crystal  symmetry  theory  remark  result
Pd5PtTi2  Pbam, no. 55  DFT-r2SCAN  -  volume 14.8 Å³ per atom
AlNiU  P-62m, no. 189  DFT-r2SCAN  -  net moment 0.00 μB per atom
CrNiO12V4  P1, no. 1  r²SCAN+U  -  shear modulus 35.6 GPa; Young's modulus 92.5 GPa; Poisson ratio 0.30; density 3.59 g/cm³; hydrostatic bulk modulus 76.3 GPa; universal anisotropy index 0.59
Nd2Ru2O7  Fd-3m  DFT-r2SCAN  -  net moment without 4f moments 0.00 μB per formula unit
Sr2MnSn2O8  C2/m  r²SCAN+U  -  field gradient Vzz (Sr) -6.69 ×10²¹ V/m²; field gradient's asymmetry (Sr) 0.04; quadrupole coupling size (Sr) 49.3 MHz; highest NQR line (Sr) 8.22 MHz; field gradient Vzz (Mn) 2.61 ×10²¹ V/m²; field gradient's asymmetry (Mn) 0.41
B2Ir2Pt  I4/mmm, no. 139  DFT-r2SCAN  -  resistivity times mean free path along worst axis 102 ×10⁻¹⁶ Ω m²
RbPuBr5  C2/c  r²SCAN+rVV10  -  mean electron mass 13.00 electron masses
LaPd2Al5  Immm  DFT-r2SCAN  -  bulk modulus 101 GPa
CdMnO7V2  C2, no. 5  r²SCAN+U shifted to the HSE06 gap  -  refractive index at 589 nm (at 8° from a) 2.21; refractive index at 589 nm (along b) 2.33; refractive index at 589 nm (nearly perpendicular to the ab plane) 2.35
LuO6RuSr2 double perovskite  -  DFT-r2SCAN  -  bulk over shear modulus 1.99; longitudinal sound speed 6.19 km/s; transverse sound speed 3.40 km/s; mean sound speed 3.79 km/s; Debye temperature 475 K; minimum lattice thermal conductivity 1.3 W/(m K)
PrPdSb2  P4/nmm  r²SCAN+rVV10  -  interband ε2 (3 eV) 12; interband ε2 (5 eV) 7.8
CPTiV  P-6m2, no. 187  DFT-r2SCAN  -  electrons per atom (filled shells, P 3p) 3.7; band centre from the Fermi level (filled shells, P 3p) -3.83 eV
La6Ir3Au2  C2/m  DFT-r2SCAN  -  unscreened plasma energy of free electrons 2.28 eV; least unscreened plasma energy over polarisations 2.02 eV; lowest plasmon 11.06 eV; plasmonic quality −ε1/ε2 at 633 nm 0.46; sunlight absorbed by an opaque piece 46 %; daylight through a 10 nm film 45 %
CrH6O6Rb3  R-3c, no. 167  r²SCAN+U  -  field gradient Vzz (Rb) 7.05 ×10²¹ V/m²; field gradient's asymmetry (Rb) 0.52; quadrupole coupling size (Rb) 22.8 MHz; highest NQR line (Rb) 11.9 MHz; field gradient Vzz (Cr) -0.077 ×10²¹ V/m²; field gradient's asymmetry (Cr) 0.00
B4Rh3Sc  P6_3/m, no. 176  DFT-r2SCAN  -  resistivity times mean free path along worst axis 81.0 ×10⁻¹⁶ Ω m²
Sc6Ge2PS3  C2/m  DFT-r2SCAN  -  resistivity times mean free path along worst axis 34.8 ×10⁻¹⁶ Ω m²
AlCuMg  Imma, no. 74  DFT-r2SCAN  -  permittivity at 633 nm (ε1) -20; permittivity at 633 nm (ε2) 33
AuBrCl3Ga  P1, no. 1  r²SCAN+rVV10  -  hole mass (at 10° from the normal to the ab plane) 0.65 m_e; hole mass (at 21° from [110]) 1.7 m_e; hole mass (at 20° from a) 2.4 m_e
Ba3O7Ta2  Cmmm, no. 65  r²SCAN+rVV10  elastically unstable  elastic constant (C11) 237 GPa; elastic constant (C12) 11.7 GPa; elastic constant (C13) 43.0 GPa; elastic constant (C22) 39.2 GPa; elastic constant (C23) 11.3 GPa; elastic constant (C33) 235 GPa
BaCaGe2Mg2  P-3m1, no. 164  DFT-r2SCAN  -  electrons per atom (filled shells, Ba 5p) 6.0; band centre from the Fermi level (filled shells, Ba 5p) -14.00 eV; electrons per atom (filled shells, Ge 4s) 1.7; band centre from the Fermi level (filled shells, Ge 4s) -8.24 eV; electrons per atom (filled shells, Ge 4p) 4.5; band centre from the Fermi level (filled shells, Ge 4p) -1.93 eV
AgBaGeIn2  I4mm, no. 107  DFT-r2SCAN  -  states at the Fermi level 0.21 per eV per atom
AlAu4Sr  Cmcm, no. 63  DFT-r2SCAN  -  states at the Fermi level 0.29 per eV per atom
CrPt9Sn2  P4/mmm  DFT-r2SCAN  -  nearest neighbours (Cr–Pt) 2.76 Å; nearest neighbours (Pt–Pt) 2.76 Å; nearest neighbours (Pt–Sn) 2.81 Å
HgBr2·H2O  Cmc2_1, no. 36  DFT-HSE06  -  calculated least direct gap 3.29 eV; calculated band gap with spin-orbit coupling 3.19 eV; calculated least direct gap with spin-orbit coupling 3.28 eV
Mg2Pt5Zr  I4/mmm, no. 139  DFT-r2SCAN  -  nearest neighbours (Mg–Pt) 2.73 Å; nearest neighbours (Pt–Pt) 2.85 Å; nearest neighbours (Zr–Pt) 2.85 Å
Cm(BF4)3  P6_3/m, no. 176  DFT-r2SCAN  -  energy of formation -3.37 eV per atom
BaNiSb2  Cmcm, no. 63  r²SCAN+rVV10  -  states at the Fermi level per eV per atom of its element (Ba 5d) 0.19; states at the Fermi level per eV per atom of its element (Ni 3d) 0.42; states at the Fermi level per eV per atom of its element (Sb 5s) 0.037; states at the Fermi level per eV per atom of its element (Sb 5p) 0.31
Sc3Zn2  P4/mmm, no. 123  DFT-r2SCAN  -  volume 19.9 Å³ per atom
AgAu3Ca2  Cm, no. 8  DFT-r2SCAN  -  states at Fermi level with spin-orbit coupling 0.31 per eV per atom
Cu3O14V4Zn  P1, no. 1  r²SCAN+U  -  energy of formation -1.88 eV per atom
AlHfIrZn  F-43m, no. 216  DFT-HSE06  -  calculated band gap 0.37 eV
CoInZrS3  Cmcm  DFT-r2SCAN  -  field gradient Vzz (Co) 3.14 ×10²¹ V/m²; field gradient's asymmetry (Co) 0.18; quadrupole coupling size (Co) 31.9 MHz; highest NQR line (Co) 6.81 MHz; field gradient Vzz (In) -1.86 ×10²¹ V/m²; field gradient's asymmetry (In) 0.33